Simulation summary

## RuW2 (Cmmm)
DFT (PBEsol) results
theoretical band gap: 0.00 eV

## GaNiZr4 (I422)
MACE-MPA-0 (machine-learned potential) results
elastic constant C44: 39.54 GPa
Poisson's ratio (Hill average): 0.357
longitudinal speed of sound in a polycrystal: 4.543 km/s
transverse speed of sound in a polycrystal: 2.143 km/s
elastic Debye temperature: 266.5 K

## Y2Cu2GeSn (P3m1)
r2SCAN meta-GGA results
remark: doubtful
phonon-limited resistivity at 300 K: 32.8 μΩ cm

## dolomite-type MgSrC2O6
r2SCAN+D3(BJ) results
lowest optical phonon at the zone centre (negative if imaginary): 84.92 cm⁻¹
mean electronic relative permittivity: 2.624
long-wavelength refractive index (mean over directions): 1.620
birefringence (extraordinary less ordinary index): -0.167